Computed values

Within rev-vdW-DF2, GeO2 (P21/c, no. 14) is found to have an average electron effective mass of 0.51 m₀.